First-principles data

Calculations on Mo3 Se8 W1 in P-6m2 (uniaxial strain ε = +1.5% along [11-20]) with r2SCAN+D3(BJ) yield a lowest optical phonon at the zone centre (negative if imaginary) of 16.38 cm⁻¹.

Calculations on Ge1 O4 Si1 in I-4 with DFT-PBEsol yield a formation energy of -2.25 eV per atom.

With PBE0, we obtain for Ga1 In1 O7 Zn4 in P63/mmc (biaxially strained by -2.4% in the (11-20) plane) a calculated band gap of 3.53 eV. As measured, Ga1 In1 O7 Zn4 (amorphous) has an optical gap of 2.85 eV (298 K, nominal target composition, film Zn content differs, Tauc plot).

Calculations on Hf1 O6 Ti1 Zn2 in R3 with DFT-r2SCAN yield a volume of 10.9 Å³ per atom.

Calculations on Ge1 Si4 Sn3 in Pmm2 with vdW-DF3-opt1 (remark: doubtful: it includes the strain energy of another functional's geometry) yield a formation energy of 0.13 eV per atom.

With SG4, we obtain for Mg2 O6 Sn1 Ti1 in R3 a hole mass (harmonic mean over directions) of 1.625 m_e.

Calculations on C4 Cr4 N2 Nb1 Ta1 in Imm2 with PBEsol+DMFT yield a largest lasting moment of a d shell in the paramagnet of 0.114 μB, a largest instantaneous moment of a d shell of 1.866 μB and a mass enhancement of the quasiparticles of 1.201.

Calculations on Mg2Zn2HfSnO8 in C2/m with DFT-HSE06 yield a calculated band gap of 4.36 eV.

Calculations on Cd1 O4 Zn3 in R3m (under 3 GPa pressure) with DFT-r2SCAN (remark: without LO-TO splitting) yield a highest zone-center phonon of 597 cm⁻¹.

Calculations on As1 La2 Ni2 Si1 in P-6m2 with vdW-DF3-opt2 yield a density of states within about 0.2 eV of the Fermi level of 0.620 states/eV per atom.

Calculations on Mg1 Mn5 S1 Se5 in Cm with DFT-PBEsol (remark: not the ground state) yield a magnetic moment of 1.87 μB per atom.

Calculations on rock-salt InSe in Fm-3m (+3% uniaxial strain along [001]) with PET-OMAD-S (machine-learned potential) yield a lowest optical phonon at the zone centre (negative if imaginary) of 57.35 cm⁻¹.

Calculations on B1 Na1 O4 Ti1 in I-4 with DFT-PBEsol yield an elastic constant C33 of 107.3 GPa, an elastic constant C44 of 26.76 GPa, a Poisson's ratio (Hill average) of 0.266, a longitudinal speed of sound in a polycrystal of 6.228 km/s, a transverse speed of sound in a polycrystal of 3.516 km/s and an elastic Debye temperature of 498.6 K.

With DFT-PBEsol, we obtain for Au1 Pt1 Sr4 in P4/mmm a formation energy of -0.54 eV per atom.

With DFT-PBEsol, we obtain for Ba1 Li2 Sb2 Sr1 in P-4m2 (remark: without LO-TO splitting) a highest zone-center phonon of 245 cm⁻¹.

With HSE06+D3(BJ), we obtain for N1 S2 in Im-3 a volume of 20.4 Å³ per atom.

Calculations on Al3NPAs in P3m1 (-1% uniaxial strain along [1-100]) with DFT-r2SCAN yield an energy relative to the unstrained cell of 0.558 meV/atom and a uniaxial stress, positive in tension of -1.125 GPa.

With DFT (LDA), we obtain for Au4 In1 Pd1 in C2/m a density of states within about 0.2 eV of the Fermi level of 0.314 states/eV per atom.

With MACE-MPA-0+D3(BJ) (machine-learned potential), we obtain for Be1 Mg1 Se3 Zn1 in P3m1 (+3.6% shear deformation between [1-100] and [0001]) an energy relative to the unstrained cell of 1.431 meV/atom and a shear stress of 0.560 GPa.

With DFT-PBEsol, we obtain for Mg3CdTe4 in P-43m a volume of 33.6 Å³ per atom.

Calculations on Ag1 Ga1 Hg2 S4 in I-42m (biaxially strained by +1% in the (001) plane) with DFT-PBEsol (remark: without LO-TO splitting) yield a highest zone-center phonon of 327 cm⁻¹.

Calculations on Au2 La1 Zn2 in I4/mmm (uniaxial strain ε = +1% along [001]) with HISS+SOC yield a volume of 21.0 Å³ per atom.

Calculations on As3 F4 O4 Sb1 in P1 with r2SCAN+D3(BJ) yield a hole mass (harmonic mean over directions) of 1.734 m_e, a shear modulus (Hill average) of 9.94 GPa, a Young's modulus (Hill average) of 23.52 GPa, a highest zone-centre vibration of the computed cell of 791.4 cm⁻¹ and a Poisson's ratio (Hill average) of 0.183.

With DFT-PBEsol, we obtain for Ge2 Pd1 Sr1 Zn1 in I-4m2 (remark: without LO-TO splitting) a highest zone-center phonon of 210 cm⁻¹.